crystal & system & theory & remark & ¹⁷O QCC (C_Q) [MHz] \\
\hline
low-density a-InGaZnO$_{4}$ model with ρ = 5.24 g·cm⁻³ & O atom (bonded to 1 In, 1 Ga and 1 Zn; 3.94 Å from the defect) at interstitial H (charge +1; as a hydroxyl; nearest metals Ga at 2.3 Å, Zn at 2.5 Å, In at 2.6 Å, Ga at 2.8 Å and Zn at 3.4 Å) & LAK on r2SCAN geometries & such values missed their lab check; a learned potential made the glass; includes a lasting rearrangement of the glass & 4.85 \\
glassy In$_{2}$O$_{3}$ & O atom (bonded to 4 In at 2.10 to 2.31 Å), quenched, defect-free, sample ID 3 & LAK on r2SCAN geometries & such values missed their lab check; a learned potential made the glass & 1.33 \\
amorphous indium-zinc oxide (2:1 In:Zn) & O atom (bonded to 3 In and 1 Zn; 3.20 Å from the defect) at interstitial H (charge -1; as a hydroxyl; nearest metals Zn at 2.2 Å, In at 2.6 Å, Zn at 2.9 Å, In at 3.1 Å and In at 3.1 Å) & LAK on r2SCAN geometries & such values missed their lab check; a learned potential made the glass; the structure isn't a minimum in HSE06; it may ionize in a larger cell; metals trap two of the electrons, and in HSE06 such forms are almost never as stable as charge +1; includes a lasting rearrangement of the glass & -2.59 \\
amorphous In-Ga-Zn oxide (In:Ga:Zn = 5:1:3) & O atom (bonded to 1 In and 3 Zn; 3.67 Å from the defect) at an O vacancy (charge 0; the missing O was bonded to 2 In, 1 Ga and 1 Zn; nearest metals Ga at 1.8 Å, In at 2.1 Å, In at 2.1 Å, Zn at 2.5 Å and Ga at 3.5 Å) & HSE06 on r2SCAN geometries & such values missed their lab check; a learned potential made the glass & 3.26 \\